First-principles data

| formula | symmetry | method | formation energy [eV per atom] |
|---|---|---|---|
| Nd3Co11B4 | P6/mmm | DFT (r2SCAN) | -0.19 |
| GaIr3Se5 | #31 | r2SCAN+rVV10 | -0.42 |
| NaMgSb | #216 | DFT (r2SCAN) | -0.59 |
| Ca2NiFeO6 | P21/c | DFT (r2SCAN) | -2.07 |